Calculated properties

Task: estimate the DFT (r2SCAN) result for C-doped Au Σ5 (310)[001] symmetric tilt grain boundary (fcc) (one solute atom per 0.54 nm²) (remark: not checked against measurements; may depend strongly on the coverage).
Answer: segregation energy of the interstitial solute to the free surface, referenced to an interstitial site in bulk Au, most favourable site on either fracture surface (negative favours segregation) -1.34 eV